Simulation summary

| crystal | symmetry | system | method | remark | result |
|---|---|---|---|---|---|
| Sr2Rh3PdGe4 | P-4m2 | neutral H interstitial, 30-atom cell | r²SCAN | - | N(E) within ~0.4 eV of E$_F$ 0.560 states/eV per atom |
| Be6Cd2Zn4Te11Br | P3m1 | far pair | r2SCAN+D4 | doubtful: it includes the strain energy of another functional's geometry | pair interaction energy E$_{int}$ (negative values indicate attraction) -1.621 eV |